Calculated properties

Cs6O2Te [P-31m, No. 162]
functional: r2SCAN+rVV10
mass density: 4.30 g/cc
E_coh per atom: 2.63 eV/atom

Lu2PdRu [Fm-3m, No. 225]
functional: r2SCAN
mass density: 12.24 g/cc
energy relative to competing phases: 43 meV/atom
E_coh per atom: 5.51 eV/atom
DOS at EF: 0.34 per eV per atom

ClISi [C2/m, No. 12]
functional: r2SCAN
mass density: 2.99 g/cc
energy relative to competing phases: 66 meV/atom
E_coh per atom: 3.13 eV/atom

CaCuP [P63/mmc, No. 194]
functional: r2SCAN+rVV10
mass density: 4.12 g/cc
energy relative to competing phases: -126 meV/atom
E_coh per atom: 4.31 eV/atom

Bi4K2Li3 [I4/mmm, No. 139]
functional: r2SCAN
mass density: 6.30 g/cc
energy relative to competing phases: 63 meV/atom
E_coh per atom: 2.17 eV/atom
DOS at EF: 0.30 per eV per atom

Ag6Sr5Te2 [P-3m1, No. 164]
functional: r2SCAN+rVV10
mass density: 5.74 g/cc
energy relative to competing phases: 61 meV/atom
E_coh per atom: 3.34 eV/atom
DOS at EF: 0.31 per eV per atom

TaNbO2Br4 [P1]
functional: r2SCAN+D4
mass density: 5.61 g/cc
energy relative to competing phases: 20 meV/atom

Mg2S4Sn [I4/mmm, No. 139]
functional: LDA
mass density: 3.62 g/cc
DOS at EF: 0.17 per eV per atom
lab value: Mg2S4Sn (orthorhombic, Pnma): density = 3.237 g/cm³ (single crystal, calculated from X-ray cell)

Ga2SnGeO2(BO3)2 [P21/m]
functional: r2SCAN+rVV10
mass density: 4.86 g/cc
energy relative to competing phases: 43 meV/atom
E_coh per atom: 5.59 eV/atom

dimercury sulfate [P2/c, No. 13]
functional: r2SCAN+rVV10
mass density: 7.20 g/cc
energy relative to competing phases: -59 meV/atom
E_coh per atom: 3.36 eV/atom

Cd7K2 [P-3m1, No. 164]
functional: r2SCAN
mass density: 5.82 g/cc
energy relative to competing phases: 45 meV/atom
E_coh per atom: 1.09 eV/atom
DOS at EF: 0.39 per eV per atom

NaNbTe2 [P63/mmc]
functional: r2SCAN+rVV10
mass density: 6.15 g/cc
energy relative to competing phases: -1 meV/atom
E_coh per atom: 3.99 eV/atom